Relaxed structures from a DFT study of interstitial Ni at the P core of the 30° Shockley partial in InP (F-43m)

They can include metastable forms and reference structures, such as a clean host or a free molecule. Learned potentials proposed many of the starting structures, and made any amorphous part.

The defect in the dipole's cell (In288NiP288), relaxed in r2SCAN:
577
Lattice="22.3452 -20.4671 0.9988 21.172 20.4671 -0.9253 0 0 16.707" pbc="T T T"
P 13.012 9.792 -0.4
In 15.441 10.629 -0.27
In 29.917 10.661 -0.336
In 17.961 3.828 -0.15
P 17.899 6.385 -0.222
P 25.148 6.377 -0.187
In 20.315 7.227 -0.185
In 27.551 7.231 -0.248
P 20.292 9.784 -0.201
P 27.523 9.783 -0.249
In 22.706 10.634 -0.195
P 15.473 13.193 -0.246
P 22.713 13.19 -0.156
In 17.898 14.039 -0.166
In 25.122 14.048 -0.192
P 22.815 2.968 -0.102
In 25.216 3.824 -0.128
P 17.969 16.598 -0.073
P 25.161 16.603 -0.106
In 15.751 0.426 0.018
In 22.942 0.416 0.032
In 20.396 17.467 -0.047
P 13.365 -0.445 0.097
In 20.701 -2.984 0.174
In 28.001 -2.987 0.244
In 13.493 -3.002 0.27
P 30.532 -7.232 0.399
P 32.973 -3.746 0.379
In 11.165 -6.469 0.466
In 32.951 -6.334 0.491
P 11.143 -3.944 0.468
P 8.746 -7.269 0.628
In 6.393 -2.987 0.754
In 35.416 -2.965 0.844
P 6.476 -0.429 0.924
In 4.125 0.452 0.99
P 42.95 -0.442 1.12
In 40.566 0.428 1.175
P 35.655 -0.419 1.271
P 4.419 2.998 1.256
In 6.873 3.825 1.33
P 6.929 6.388 1.435
In 35.965 3.91 1.515
P 35.982 6.449 1.56
In 9.368 7.199 1.62
P 11.886 2.933 1.738
P 33.549 3.153 1.724
In 31.148 7.3 1.708
P 31.135 9.841 1.737
In 11.799 10.665 1.67
P 14.248 6.384 1.769
P 28.765 6.396 1.837
P 16.66 9.787 1.829
In 26.314 10.629 1.847
P 9.868 -0.611 1.902
In 14.295 3.824 1.851
In 28.813 3.843 1.893
P 21.527 6.375 1.91
In 16.671 7.227 1.855
In 23.936 7.224 1.901
P 23.907 9.779 1.891
In 19.081 10.632 1.886
P 19.101 13.192 1.924
P 26.307 13.18 1.886
In 21.519 14.047 1.941
P 19.182 2.974 1.958
P 26.426 2.971 1.966
In 21.592 3.82 1.974
P 21.58 16.605 2.035
In 23.997 17.474 2.006
P 31.307 -0.452 2.056
P 24.181 -0.443 2.116
In 19.316 0.422 2.121
In 26.575 0.419 2.083
P 16.91 -0.426 2.155
In 12.14 0.413 2.191
In 33.546 0.675 2.161
P 19.536 -17.481 2.299
In 21.948 -16.617 2.258
P 22.013 -14.059 2.342
In 22 -6.391 2.342
P 21.934 -3.837 2.264
In 17.078 -2.978 2.288
In 24.345 -2.994 2.276
In 17.217 -13.182 2.398
In 24.431 -13.209 2.352
P 17.21 -10.632 2.426
P 24.452 -10.649 2.379
In 19.619 -9.788 2.378
In 26.874 -9.81 2.426
P 19.59 -7.235 2.356
P 26.864 -7.247 2.392
In 14.744 -6.384 2.437
P 14.681 -3.829 2.382
P 29.242 -3.837 2.367
In 31.667 -2.98 2.42
In 29.285 -6.401 2.467
P 31.732 -10.688 2.569
In 12.373 -9.788 2.556
P 12.344 -7.239 2.584
P 34.167 -7.223 2.607
In 9.938 -3.046 2.557
In 7.536 -6.436 2.729
In 36.604 -6.412 2.831
P 7.55 -3.898 2.811
P 36.663 -3.847 2.918
In 39.114 -3.018 3.021
In 7.82 0.437 2.972
P 2.997 -0.432 3.102
P 39.366 -0.465 3.245
In 0.607 0.433 3.164
In 37.001 0.406 3.331
P 8.113 2.958 3.43
P 37.119 2.972 3.568
P 10.585 6.316 3.739
In 34.78 7.285 3.66
In 10.577 3.729 3.76
In 32.348 4.006 3.814
P 32.35 6.524 3.802
In 13.003 7.209 3.84
P 13.011 9.786 3.779
In 29.928 10.661 3.841
In 27.553 7.244 3.927
P 27.527 9.794 3.928
In 15.436 10.633 3.907
P 15.462 13.199 3.933
P 15.528 2.968 3.973
P 30.019 2.986 3.978
In 17.951 3.817 4.032
In 25.212 3.826 4.047
P 17.891 6.375 3.957
P 25.153 6.38 3.987
In 20.309 7.222 3.993
P 20.291 9.78 3.976
In 22.705 10.633 3.983
P 22.719 13.192 4.022
In 17.89 14.038 4.014
In 25.13 14.052 3.989
In 30.098 0.422 4.138
P 22.815 2.969 4.069
P 17.953 16.598 4.115
P 25.183 16.611 4.079
In 20.379 17.464 4.132
P 27.734 -0.456 4.208
P 20.572 -0.437 4.194
In 15.664 0.42 4.234
In 22.966 0.417 4.188
P 23.138 -17.474 4.344
In 25.564 -16.617 4.349
In 20.714 -2.988 4.342
In 18.346 -16.618 4.399
P 25.635 -14.057 4.444
In 20.81 -13.205 4.435
P 23.215 -7.243 4.438
In 18.377 -6.39 4.443
P 18.313 -3.837 4.366
P 25.571 -3.848 4.383
In 27.988 -3.001 4.43
P 13.242 -0.436 4.372
P 18.4 -14.06 4.474
In 28.062 -13.214 4.514
P 20.822 -10.647 4.464
P 28.094 -10.649 4.528
In 16.004 -9.79 4.52
In 23.236 -9.8 4.463
P 15.974 -7.241 4.504
In 25.634 -6.406 4.469
In 13.47 -2.986 4.474
P 13.602 -10.644 4.609
In 30.522 -9.807 4.637
P 30.533 -7.23 4.577
P 32.986 -3.753 4.562
In 11.124 -6.371 4.678
In 32.954 -6.342 4.671
P 11.069 -3.8 4.719
P 8.737 -7.26 4.809
In 6.428 -3.005 4.935
In 35.446 -3 5.009
P 6.68 -0.443 5.098
In 4.262 0.43 5.176
P 42.89 -0.442 5.296
In 33.548 0.669 5.312
P 35.786 -0.467 5.419
In 40.505 0.431 5.371
P 4.437 2.987 5.434
In 6.876 3.829 5.506
P 6.931 6.39 5.61
In 35.972 3.905 5.668
P 35.983 6.445 5.731
In 9.367 7.204 5.798
In 11.799 10.665 5.848
P 11.837 2.881 5.931
P 33.564 3.13 5.859
In 31.139 7.304 5.913
P 31.134 9.84 5.921
In 14.269 3.786 6.035
P 14.232 6.355 5.95
P 28.758 6.399 6.012
In 16.658 7.212 6.032
P 16.653 9.775 6.002
In 26.315 10.626 6.027
P 19.196 2.975 6.13
P 26.415 2.97 6.14
In 28.799 3.847 6.052
P 21.532 6.377 6.085
In 23.941 7.224 6.076
P 23.908 9.778 6.068
In 19.075 10.624 6.062
P 19.099 13.183 6.098
P 26.304 13.177 6.07
In 21.515 14.043 6.116
P 31.428 -0.408 6.203
In 21.604 3.822 6.151
P 21.574 16.601 6.205
In 23.987 17.476 6.178
P 16.985 -0.439 6.273
P 24.153 -0.448 6.298
In 19.372 0.425 6.268
In 26.536 0.417 6.282
In 21.936 -16.615 6.438
P 21.929 -3.84 6.442
In 17.107 -2.99 6.449
P 19.521 -17.479 6.481
P 22.007 -14.057 6.52
In 24.425 -13.203 6.53
P 19.588 -7.237 6.534
In 21.997 -6.394 6.52
P 14.72 -3.863 6.525
P 29.256 -3.822 6.544
In 24.339 -2.998 6.455
In 17.217 -13.185 6.573
P 17.209 -10.635 6.603
P 24.45 -10.644 6.556
In 19.618 -9.791 6.555
In 26.873 -9.804 6.609
P 26.868 -7.24 6.571
In 14.765 -6.414 6.599
In 29.291 -6.389 6.647
In 31.681 -2.946 6.593
In 12.1 0.387 6.556
P 31.731 -10.686 6.746
In 12.384 -9.832 6.703
P 12.373 -7.292 6.697
P 34.165 -7.225 6.788
In 7.535 -6.448 6.921
In 9.933 -3.108 6.932
In 36.598 -6.404 7.017
P 7.53 -3.905 7.025
P 36.644 -3.838 7.121
In 39.088 -2.998 7.203
P 2.988 -0.429 7.227
In 0.6 0.436 7.298
In 7.673 0.438 7.306
P 39.273 -0.439 7.438
In 36.888 0.466 7.58
P 8.09 2.963 7.612
P 9.934 -0.637 7.775
P 37.094 3.014 7.758
In 34.773 7.266 7.84
P 10.578 6.318 7.916
In 10.565 3.734 7.955
In 32.35 3.905 7.978
P 32.359 6.451 7.966
In 12.998 7.209 8.017
P 13.009 9.785 7.956
In 29.916 10.647 8.025
P 15.562 2.973 8.143
P 29.991 2.999 8.142
P 17.9 6.387 8.131
In 27.551 7.227 8.112
P 27.521 9.779 8.108
In 15.436 10.629 8.082
P 15.466 13.194 8.105
In 17.973 3.833 8.201
In 25.22 3.823 8.231
P 25.149 6.376 8.167
In 20.318 7.227 8.169
P 20.29 9.783 8.153
In 22.704 10.631 8.161
P 22.707 13.186 8.201
In 17.892 14.04 8.185
In 25.115 14.04 8.17
In 30.158 0.458 8.255
P 22.82 2.968 8.25
P 17.958 16.599 8.277
P 25.138 16.593 8.258
In 20.382 17.468 8.304
P 20.563 -0.434 8.383
P 27.776 -0.441 8.357
In 15.865 0.437 8.374
In 22.958 0.415 8.38
P 23.137 -17.475 8.516
In 25.563 -16.615 8.522
P 18.313 -3.839 8.547
In 20.714 -2.986 8.521
P 13.532 -0.491 8.473
In 18.333 -16.613 8.582
P 25.633 -14.057 8.615
In 20.805 -13.203 8.614
P 20.82 -10.645 8.642
In 23.235 -9.798 8.642
P 23.216 -7.24 8.615
In 18.375 -6.393 8.622
In 25.634 -6.4 8.646
P 25.575 -3.842 8.559
In 13.555 -3.046 8.637
In 27.991 -2.987 8.603
P 18.394 -14.055 8.654
In 28.064 -13.224 8.695
P 28.093 -10.657 8.707
In 15.997 -9.801 8.7
P 15.973 -7.249 8.686
P 32.977 -3.749 8.739
P 13.593 -10.656 8.787
In 30.519 -9.807 8.815
P 30.53 -7.231 8.755
In 11.187 -6.574 8.832
In 32.95 -6.334 8.848
P 11.236 -4.062 8.854
P 8.745 -7.282 8.989
In 6.361 -3.002 9.128
In 35.419 -2.933 9.204
P 6.406 -0.445 9.312
In 4.07 0.462 9.379
P 42.918 -0.438 9.452
In 40.531 0.429 9.511
P 35.61 -0.395 9.619
P 4.411 3.001 9.62
In 6.872 3.812 9.703
P 6.927 6.377 9.796
In 35.929 3.892 9.877
P 35.976 6.437 9.917
P 9.986 -0.653 10.026
In 9.363 7.202 9.979
In 11.797 10.667 10.024
P 11.901 2.915 10.078
P 33.525 3.123 10.054
P 14.251 6.38 10.122
In 31.149 7.282 10.066
P 31.14 9.822 10.091
In 14.31 3.819 10.202
P 28.766 6.384 10.192
In 16.673 7.228 10.209
P 16.658 9.788 10.18
P 23.913 9.783 10.245
In 19.078 10.633 10.239
In 26.321 10.634 10.204
P 26.319 13.187 10.242
P 19.201 2.979 10.308
P 26.429 2.967 10.323
In 21.608 3.826 10.329
In 28.822 3.828 10.262
P 21.535 6.381 10.263
In 23.944 7.228 10.257
P 19.094 13.192 10.277
In 21.51 14.045 10.296
P 31.266 -0.458 10.357
In 26.574 0.414 10.444
P 21.559 16.602 10.388
In 23.972 17.471 10.366
P 17.003 -0.433 10.498
P 24.178 -0.443 10.475
In 12.262 0.397 10.481
In 19.387 0.43 10.475
In 21.932 -16.616 10.611
P 21.932 -3.837 10.621
In 17.123 -2.987 10.639
In 24.343 -2.995 10.632
P 19.52 -17.481 10.653
P 22.005 -14.058 10.695
In 24.423 -13.209 10.706
P 24.446 -10.649 10.733
In 19.615 -9.791 10.733
P 26.857 -7.25 10.748
P 19.588 -7.237 10.713
In 21.998 -6.392 10.698
P 14.741 -3.866 10.735
P 29.231 -3.843 10.721
In 33.509 0.658 10.688
In 17.207 -13.188 10.755
P 17.207 -10.637 10.783
In 26.868 -9.811 10.785
In 14.772 -6.418 10.787
In 29.278 -6.403 10.824
In 31.649 -2.962 10.762
P 31.729 -10.687 10.922
In 12.394 -9.858 10.905
P 12.393 -7.325 10.923
In 9.993 -3.122 10.86
P 34.165 -7.222 10.962
In 7.549 -6.422 11.093
In 36.6 -6.403 11.183
P 7.573 -3.875 11.168
P 36.658 -3.841 11.273
In 7.838 0.381 11.291
In 39.106 -3.011 11.374
P 2.923 -0.436 11.456
In 0.548 0.439 11.51
P 39.36 -0.461 11.593
In 36.976 0.377 11.694
P 8.152 2.911 11.769
P 37.099 2.958 11.925
In 34.781 7.273 12.025
In 10.608 3.726 12.111
P 10.59 6.314 12.083
P 13.011 9.79 12.131
In 32.38 3.989 12.172
P 32.352 6.513 12.159
In 13.006 7.215 12.19
In 29.93 10.652 12.193
P 15.554 2.978 12.321
P 30.041 2.966 12.333
P 17.901 6.385 12.308
P 25.157 6.377 12.343
In 20.318 7.229 12.345
In 27.56 7.236 12.284
P 20.295 9.786 12.328
P 27.529 9.788 12.282
In 15.436 10.637 12.259
In 22.708 10.637 12.336
P 15.46 13.201 12.283
In 25.13 14.056 12.341
P 22.822 2.97 12.428
In 17.97 3.828 12.379
In 25.221 3.823 12.405
P 22.719 13.195 12.373
In 17.887 14.041 12.368
P 25.183 16.612 12.422
In 15.752 0.43 12.546
In 30.123 0.39 12.486
P 17.946 16.6 12.469
In 20.37 17.465 12.489
P 13.368 -0.454 12.624
P 27.739 -0.455 12.568
P 20.587 -0.433 12.574
In 22.982 0.419 12.56
P 23.124 -17.472 12.696
In 25.551 -16.611 12.709
P 18.323 -3.836 12.736
P 25.566 -3.848 12.74
In 20.722 -2.985 12.704
In 18.319 -16.624 12.753
P 18.393 -14.063 12.831
P 25.63 -14.053 12.797
In 20.802 -13.206 12.79
P 20.816 -10.647 12.821
In 23.231 -9.8 12.818
P 23.211 -7.242 12.795
In 18.381 -6.39 12.804
In 25.629 -6.405 12.825
In 13.502 -3.013 12.8
In 27.982 -2.999 12.784
In 28.062 -13.222 12.875
P 28.095 -10.655 12.882
In 16.005 -9.794 12.883
P 15.98 -7.244 12.874
P 30.535 -7.228 12.929
P 32.989 -3.735 12.907
P 13.608 -10.656 12.984
In 30.522 -9.805 12.992
In 11.162 -6.448 12.986
In 32.953 -6.323 13.021
P 11.135 -3.908 12.986
P 8.751 -7.271 13.159
In 6.42 -2.97 13.29
In 35.456 -2.979 13.372
P 6.606 -0.414 13.427
In 4.21 0.433 13.506
In 33.592 0.652 13.497
P 42.874 -0.441 13.658
In 40.492 0.429 13.726
P 35.834 -0.474 13.827
P 4.434 2.987 13.781
In 6.895 3.785 13.85
In 35.959 3.902 14.028
P 6.939 6.36 13.956
P 35.986 6.445 14.098
In 9.37 7.193 14.149
P 33.574 3.1 14.227
In 11.797 10.667 14.199
P 9.832 -0.613 14.282
P 11.897 2.955 14.265
P 14.253 6.391 14.299
In 31.147 7.298 14.267
P 31.137 9.837 14.277
In 14.311 3.832 14.382
In 28.82 3.834 14.398
P 21.533 6.378 14.439
P 28.765 6.39 14.367
In 16.676 7.232 14.384
In 23.942 7.226 14.429
P 16.662 9.791 14.354
P 23.91 9.78 14.42
In 19.083 10.633 14.415
In 26.317 10.63 14.378
P 19.103 13.191 14.45
P 26.312 13.18 14.417
P 19.194 2.978 14.486
P 26.428 2.969 14.5
In 21.603 3.823 14.505
In 21.519 14.047 14.468
In 23.993 17.477 14.526
P 16.961 -0.43 14.65
P 31.479 -0.385 14.563
In 19.356 0.427 14.638
In 26.558 0.417 14.648
P 21.578 16.604 14.556
P 24.167 -0.444 14.672
In 12.151 0.44 14.687
P 19.513 -17.48 14.83
In 21.926 -16.614 14.79
P 21.93 -3.836 14.807
In 17.098 -2.982 14.809
In 24.341 -2.995 14.814
P 22.005 -14.056 14.872
In 17.216 -13.182 14.931
In 24.422 -13.201 14.884
P 24.45 -10.642 14.909
In 19.617 -9.787 14.914
P 19.586 -7.233 14.898
P 26.87 -7.24 14.922
In 21.997 -6.391 14.879
P 14.709 -3.846 14.893
P 29.261 -3.821 14.892
In 31.679 -2.916 14.93
P 17.209 -10.631 14.967
In 26.874 -9.803 14.96
In 14.758 -6.399 14.959
In 29.293 -6.387 14.997
P 31.732 -10.693 15.097
In 12.383 -9.819 15.07
P 12.368 -7.279 15.068
P 34.164 -7.221 15.137
In 9.944 -3.05 15.112
In 7.541 -6.432 15.263
In 36.599 -6.411 15.372
P 7.551 -3.895 15.353
P 36.652 -3.849 15.476
In 39.093 -2.998 15.563
P 2.977 -0.429 15.578
In 7.824 0.416 15.632
In 0.596 0.437 15.656
P 39.312 -0.444 15.82
In 36.934 0.463 15.93
P 8.116 2.96 15.97
P 37.107 3.011 16.111
In 34.771 7.289 16.195
In 10.582 3.727 16.299
In 32.37 3.905 16.312
P 10.588 6.318 16.266
P 32.365 6.454 16.33
Ni 10.221 -0.587 16.405
In 13.003 7.216 16.367
P 15.548 2.976 16.5
P 30.01 3.003 16.505
In 30.204 0.461 16.6
P 27.815 -0.436 16.727
P 20.541 -0.432 16.753
P 23.138 -17.473 16.863
In 18.343 -16.612 16.936
In 25.567 -16.614 16.868
P 18.296 -3.829 16.913
P 25.584 -3.839 16.914
P 18.401 -14.055 17.009
P 25.637 -14.055 16.966
In 20.811 -13.201 16.969
In 28.07 -13.23 17.035
P 20.825 -10.644 16.997
In 23.239 -9.797 16.996
P 23.222 -7.239 16.97
In 18.365 -6.384 16.982
In 25.639 -6.397 16.998
P 28.097 -10.66 17.054
In 15.992 -9.784 17.059
P 15.959 -7.231 17.052
P 13.585 -10.629 17.161
In 30.523 -9.81 17.165
